At the r2SCAN level, a Ga atom (neighbours O at 1.89, 1.90, 1.97 and 1.99 Å; H at 1.70 Å; nearest metal Zn at 2.76 Å; 1.7 Å from the defect) at an O vacancy with one H 2.4 Å away (charge -1; as H on metal; the missing O was bonded to 3 Ga; the metals nearest to the vacant site are Ga at 1.5 Å, Ga at 1.7 Å, Ga at 2.1 Å, Ga at 3.1 Å and Zn at 3.4 Å) in amorphous Ga-Zn oxide (Ga:Zn = 5:1) (remark: not checked against measurements; a learned potential made the glass; metals trap two of the electrons; without the cell's charged background, about 0.2 eV higher per unit of positive charge; with the core hole its sign may differ) shows a ΔEB(Ga 1s, initial state) with respect to the pristine-film Ga average of 0.07 eV and a Ga 1s binding energy shift without final-state effects, relative to the same atom in the absence of the defect of 0.03 eV. According to rev-vdW-DF2, AbC AcB-stacked ZrSSe on PtSe2, with ZrSSe ordered Se-Zr-S from the bottom (sites lettered from the bottom, anions in capitals, strained to a common lattice) (remark: not checked against measurements) has a VB edge position relative to E_vac on the upper side of -5.622 eV and a CBM energy referenced to the top-surface vacuum level of -5.347 eV. At the transition-state theory on r²SCAN+rVV10 with PBEsol's prefactor level, a lone Pd adatom on stepped Hf(0001) at the B step (triangular microfacet) (remark: this method missed its lab check on barriers; the slab's magnetism may be an artefact) shows a terrace diffusion hop rate per path at 25 °C of 4.1e+08 s⁻¹, a terrace diffusion hop rate per path at 100 °C of 2.3e+09 s⁻¹, a terrace diffusion hop rate per path at 250 °C of 1.7e+10 s⁻¹ and a terrace diffusion hop rate per path at 400 °C of 4.9e+10 s⁻¹. At the HSE06 ΔSCF on r²SCAN+rVV10 geometries level, an Al atom (in C4H10AlO; bonded to O and C, and to 2 O of the surface) of the adsorbed product of the step O-H* + AlMe2(OiPr) → O-AlMe(OiPr)* + CH4 on amorphous HfO2 with 6.7 OH groups/nm² (coverage 0.84 per nm²) (remark: its lab check passed, but had no case like this; one small patch, and a learned potential made the glass; its calibration, in a metal, may not carry over; the product may have lower forms) shows an Al 2p3/2 BE (vs. E_vac of the adsorbate-free surface, one-point calibration to experiment) of 77.93 eV. According to LC-ωPBE-D3(BJ)/SMD//B3LYP-D4, the breaking of the Si–O bond by aqueous H3PO4 in a Si(OSiH3)2(NH2)-OSiH3 cluster representing silicon oxynitride (3 further explicit waters, etchant at 1 mol/L, an alternative to the lowest path found, associative path) (remark: this method missed its lab check; rough, as a constrained structure stands in for a saddle) has a Gibbs energy of activation at 25 °C taken as the largest increase from the reactants or any preceding minimum of 49.9 kJ/mol. According to RPBE//rev-vdW-DF2, decomposition of adsorbed RhH(CO)4 to adsorbed RhH(CO)3 and adsorbed CO on Rh(111) with 9.9 preadsorbed H atoms per nm² (1.01 nm² cell) (remark: an adsorbed state may be short-lived; it may split as it lands; the top lies below the separated reactants or products) has an activation energy from the adsorbed reactant of -0.01 eV. According to rev-vdW-DF2 on r²SCAN+rVV10 geometries, the reaction Ta-N + H2 → Ta-H + H-N of one molecule with one Ta-N bond in amorphous Ta3N5 (at one 2.2 Å bond picked for a low transition state, with the attacked Ta bonded to 6 N, and the leaving N to 4 Ta at angles of 96°, 98° and 160° to the bond) (remark: the same calculation in r2SCAN+rVV10 missed its lab check on reaction energies; a learned potential made the glass; other bonds change too; the search is unsure in glasses with a metal; the attacked bond doesn't fully break) has an energy of the product minus that of the free molecule plus the empty glass of 0.01 eV. At the DD-PBE0 level, fluorine interstitial defect in amorphous In-Ga-Zn oxide of metal composition In:Ga:Zn = 5:1:6 (at a site where it rests at charge -1 as a fluoride ion, with F bonded to Zn at 1.95 Å, Zn at 1.97 Å, Fermi level at the conduction band minimum, against ½F2) (remark: a learned potential made the glass; not checked against measurements; one site in one model; includes a lasting rearrangement of the glass) shows an energy of formation for charge state -1 of -3.18 eV. According to r²SCAN+rVV10, antipolar orthorhombic (Pbca) HfO2 with Sc on 6.25% of the cation sites and compensating vacancies on 1.56% of the O sites (clamped to the polar phase's (111) plane at -3% biaxial strain, in its own lowest orientation, one quasi-random Hf30Sc2O63 cell) has a volume/cation of 31.91 Å³ and an in-plane film stress, averaged over the two in-plane directions (tensile > 0) of -12.3 GPa. At the rev-vdW-DF2 level, the reaction CoCp2(g) + 4 SiH3Cl(g) → CoSi2(s) + 2 SiCl2(g) + 5 C2H2(g) + 6 H2(g) (remark: this method missed its lab check, putting depositions too far uphill) shows an electronic energy of reaction of 10.98 eV, a thermodynamic driving force as ΔG of reaction at 200 °C, each gas at 1 bar of 4.94 eV, a thermodynamic driving force as ΔG of reaction at 300 °C, each gas at 1 bar of 3.82 eV and a thermodynamic driving force as ΔG of reaction at 400 °C, each gas at 1 bar of 2.69 eV. At the rev-vdW-DF2 level, the band of the rock of CH3 bonded to N (mixed with the antisymmetric N-C stretch of CH3 bonded to N; the 3rd highest in wavenumber of 3 such; 6 modes per cell) at the reacting site after the step B-O-H* + Hf(NMe2)4 → B-O-Hf(NMe2)3* + HNMe2 (earlier: BCl3 binds at O-H and loses Cl as HCl, then H2O replaces the grafted group's Cl with OH, releasing HCl (twice)) on (101)-oriented alpha-cristobalite SiO2 with 4.9 Q3 Si-OH surface sites per nm² (1.6 nm² cell) (remark: not checked against measurements; the product may have lower forms) shows an infrared intensity per cell for polarization perpendicular to the surface of 3.1 km/mol. According to RPBE on rescaled r²SCAN geometries, a free-standing [0001] nanowire (d = 0.44 nm) of Al3Pt2 [No. 164] (5 atoms per repeat, as Al3Pt2) (remark: this method missed its lab check on elements' work functions) has an electron work function of 4.29 eV. At the optB86b-vdW on r²SCAN geometries level, interstitial Ge (Ge_i) in Mo3Si [No. 223] (remark: not checked against measurements) shows a dissolution energy of Ge, referenced to bulk Ge of 6.16 eV. At the HSE06-D3(BJ)//r²SCAN+rVV10 level, the reaction Pd* + 2 Cl* + HNMe2(g) → Pd vacancy + PdCl(NMe2)(g) + HCl(g) at a top Pd atom (originally bonded to 4 Cl) on α-PdCl2(110) (1.55 nm² cell) (remark: r2SCAN+rVV10 missed its lab check on which materials etch; another spin state is close in energy) shows an overall energy of reaction per atom etched of 5.60 eV. At the transition-state theory on PBEsol with r²SCAN+rVV10's prefactor level, a single Zn adatom at an A step (with a square microfacet) of Os(0001) (remark: the same calculation in r2SCAN+rVV10 missed its lab check on barriers) shows a ledge-diffusion hop rate per path along the step bottom at 25 °C of 490 s⁻¹, a ledge-diffusion hop rate per path along the step bottom at 100 °C of 50000 s⁻¹, a ledge-diffusion hop rate per path along the step bottom at 250 °C of 9.5e+06 s⁻¹ and a ledge-diffusion hop rate per path along the step bottom at 400 °C of 1.8e+08 s⁻¹. At the LAK on r²SCAN geometries level, an O atom (bonded to 4 Zn; 2.82 Å from the defect) at an O vacancy holding two H (charge +2; as one H on metal and a hydroxyl; the missing O was bonded to 4 Zn; nearest metals Zn at 1.7 Å, Zn at 2.0 Å, Zn at 2.2 Å, Zn at 2.6 Å and In at 3.1 Å) in a-InZnO (In:Zn = 1:5) (remark: such values missed their lab check; a learned potential made the glass; includes a lasting rearrangement of the glass) shows a nuclear quadrupole coupling constant C_Q of ¹⁷O of -2.42 MHz. At the RPBE//rev-vdW-DF2 level, MoI4* + Al* → MoI3* + AlI* over Mo(110) at an Al precoverage of 14.3 per nm² (1.12 nm² cell) shows a transition-state energy relative to the separately adsorbed reactants of 0.54 eV. At the HSE06 on r²SCAN geometries level, an O atom (bonded to 2 In, 1 Ga and 1 Zn at 1.92 to 2.22 Å) in amorphous InGaZnO_x (In/Ga/Zn molar ratio 3/1/1) (defect-free, quenched sample 8) (remark: such values missed their lab check; a learned potential made the glass) shows a nuclear quadrupole coupling constant C_Q of ¹⁷O of 3.21 MHz. At the PBEsol on rescaled r²SCAN geometries level, a free-standing 0.83 nm diameter [100] nanowire of Ta2Si [I4/mcm] (21 atoms per repeat, as Ta14Si7) (remark: not checked against measurements) shows an E − E_bulk per atom at 0 K of 1.447 eV atom⁻¹ and an excess energy per unit nominal surface area at 0 K of 3.04 J m⁻². At the HSE06 level, the Se–Se complex (Se_Si–Se_Si) in Si-I (charge +1, spin 1/2, about D3d symmetry, nucleus: Si with 4 Si at 2.35 to 2.37 Å, 2.35 Å from the atom with the most spin, mean of 12 alike) (remark: probably depends on the cell's size; sensitive to the k-mesh) shows a net spin within the atom's Voronoi cell of 0.010 electrons, a p contribution to the site's PAW-sphere spin magnetisation of -0.001 electrons and an integrated d spin density inside the atomic PAW sphere of 0.001 electrons. According to HSE06 on r²SCAN geometries, an H atom (neighbours Ga at 1.64 Å (which has 4 O), Ga at 1.73 Å (4 O); nearest O at 2.33 and 2.53 Å) at an O vacancy holding one H (charge -1; as H on metal; the missing O was bonded to 3 Ga; nearest metals Ga at 1.5 Å, Ga at 2.0 Å, Zn at 2.7 Å, Ga at 2.8 Å and Zn at 3.4 Å) in a-GaZnO (Ga:Zn = 2:1) (remark: such values missed their lab check, which had only other elements; a learned potential made the glass; metals trap two of the electrons) has a ²H C_Q of 0.084 MHz and an asymmetry parameter η of the electric field gradient tensor of 0.29. At the PBE0-D3(BJ) on r²SCAN+rVV10 geometries level, the reaction Zn-O + NH3 → Zn-NH2 + H-O of one molecule with one Zn-O bond in amorphous-phase Zn2SiO4 (at one 1.94 Å bond picked as typical, with the attacked Zn bonded to 4 O, and the leaving O to 1 Si and 2 Zn at angles of 106° and 113° to the bond) (remark: a learned potential made the glass) shows a calculated supercell bandgap at the Γ point prior to insertion of the molecule of 4.85 eV and a calculated Eg (supercell, Γ, pre-reaction complex) of 4.82 eV. At the r²SCAN+rVV10//rev-vdW-DF2 level, the reaction SiH4* → SiH3* + H* on Si-terminated NiSi2(111) precovered with 5.2 CH2CHCH2 per nm² (1.15 nm² cell) (remark: the same calculation in rev-vdW-DF2 missed its lab check on clean surfaces' barriers; the layer has a lower arrangement that the search missed; the surface itself rearranges; the search may have missed a lower arrangement of the layer; it binds differently on the clean surface) shows a ΔETS relative to the clean surface (gas-phase reference for both) of 0.59 eV. At the r²SCAN on HSE06 geometries level, an Ir-on-Si substitution (Ir_Si) in 3C-SiC (3C polytype, charge 0, spin 1/2, about Cs symmetry, nucleus: C with 4 Si at 1.88 to 1.89 Å, 4.77 Å from the atom with the most spin, mean of 2 alike, the highest in isotropic coupling's size of 4 such) (remark: probably depends on the cell's size; in a test radical the isotropic part was over 25% off the all-electron value) shows an A_iso(¹³C) of 16.0 MHz and a dipolar ¹³C hyperfine coupling constant T (A∥ = a_iso + 2T) of 0.75 MHz.